| compound | symmetry | system | theory | remark | result |
|---|---|---|---|---|---|
| zincblende zinc monoselenide | F-43m | missing Se atom, lowest-energy configuration for each charge state | hybrid DFT (HSE06) | not checked against measurements | ΔE_f (q = 0) at a hydrostatic volume change ΔV/V_0 = -1.5% -145 meV; ΔE_f (q = 0) at a hydrostatic volume change ΔV/V_0 = +1.5% 127 meV; ΔE_f at -2% biaxial strain in the (001) plane, lowest-energy defect orientation, q = 0 -180 meV; ΔE_f at +2% biaxial strain in the (001) plane, lowest-energy defect orientation, q = 0 127 meV; change in defect formation energy at -1% strain under uniaxial stress along [110] for charge state 0, most favorable orientation -67 meV; change in defect formation energy at +1% strain under uniaxial stress along [110] for charge state 0, most favorable orientation 10 meV |
| amorphous In-Ga-Zn oxide (In:Ga:Zn = 5:1:3) | - | In atom (bonded to 6 O; 2.88 Å from the defect) at an O vacancy holding two H (charge +2; as one H on metal and a hydroxyl; the missing O was bonded to 2 In and 2 Zn; nearest metals In at 1.9 Å, Zn at 2.1 Å, Zn at 2.2 Å, In at 2.6 Å and Zn at 3.7 Å) | HSE06 on r2SCAN geometries | such values missed their lab check, which had only other elements; a learned potential made the glass; the sign means little, as η is near 1 | ¹¹⁵In nuclear quadrupole coupling constant (C_Q) -176 MHz |